Simulation summary

With r2SCAN, we obtain for a N_i^0 center in Mo2Rh5Co in Amm2 (32-site supercell) (remark: doubtful) a total magnetic moment per cell of 6.271 μ_B.
With r2SCAN, we obtain for P substituting for S (site 3 of 3) in Y3CuGeS7 in P63 (1 in 14) a total magnetic moment per cell of 1 μ_B and a maximum local spin moment of 0.256 μ_B.
Calculations on a Ni_In center in K2NaInBr4 in P2/m (sublattice concentration 1/4) with PBEsol yield a total magnetic moment per cell of 1 μ_B and a maximum local spin moment of 0.863 μ_B.
Calculations on Cr substituting for Ca (10-fold site) in Ca3SiO in Imma (4.17% Cr) with Hartree-Fock yield a total magnetic moment per cell of 4 μ_B and a maximum local spin moment of 3.677 μ_B.
Calculations on an Ac_i^0 center in AcCuTeO6 in P312 (27-site supercell) with r2SCAN (remark: doubtful: two programs disagree under PBEsol) yield a total magnetic moment per cell of 3 μ_B.
Calculations on a Mg_Cu center (6-fold site) in CuFeSe2 in P-42m (sublattice concentration 1/8) with N12 (remark: doubtful) yield a total magnetic moment per cell of 0.001 μ_B and a maximum local spin moment of 2.902 μ_B.
Calculations on a Co_Mg center in wurtzite MgTe (sublattice concentration 1/24) with mTASK yield a total magnetic moment per cell of 2.991 μ_B and a maximum local spin moment of 2.626 μ_B.
With PBEsol, we obtain for a Ge_Sb center in Ga6As5Sb in P3m1 (sublattice concentration 1/4) (remark: doubtful: the moment doesn't fit the electron count, so bands are partly filled on this k-mesh) a total magnetic moment per cell of 0.555 μ_B and a maximum local spin moment of 0.057 μ_B.